Simulation summary

| Formula | Space group | System | Functional | Remark | Result |
|---|---|---|---|---|---|
| Sm3RhTe2 | C2/m, monoclinic | - | r2SCAN meta-GGA | 4f moments left out | magnetic moment per atom 0.00 μB/atom |
| Lu2Hf2N | P-3m1, trigonal | compare: mixture | PBEsol against the same mixture relaxed again | - | ΔE vs. competing-phase mixture (PBEsol) 97 meV per atom |
| K2RuH6 | Fm-3m, cubic | - | r2SCAN+rVV10 | - | formation energy -0.02 eV per atom |
| Mo3C2 | Cmcm, orthorhombic | - | r2SCAN meta-GGA | - | magnetic moment per atom 0.00 μB/atom |